DFT results

O_i near the o-HfO2(100)/a-SiO2 interface (0.1 Å into the orthorhombic HfO2 from interface 1, bonded to 4 Hf at charge +1, bonded to 3 Hf at charge -2) was studied in HISS (remark: one site in one model; the defect moves or rebonds away from this site; its depth differs with its charge; the same calculation in HSE06 missed its lab check), where its ε(0/-2) − E_VBM (orthorhombic HfO2) equals 3.26 eV.